Calculated properties

| formula | symmetry | functional | result |
|---|---|---|---|
| C6H16Cl2N4O10 | P2_1/c | r²SCAN+rVV10 | calculated energy band gap 4.02 eV |
| Hf2MnCo | P4/mmm | r2SCAN | Co-site μ_spin magnitude (incl. SOC) 1.13 Bohr magnetons |
| La2Zn3Sn6 | Cmcm | r2SCAN | average volume per atom 25.1 Å3/atom |
| Na2SrUS4 | I-4m2 | r2SCAN | mean Bader basin volume V_Bader of Na 9.7 Å³; mean Bader basin volume V_Bader of Sr 18.0 Å³; mean Bader basin volume V_Bader of U 20.5 Å³; mean Bader basin volume V_Bader of S 34.7 Å³ |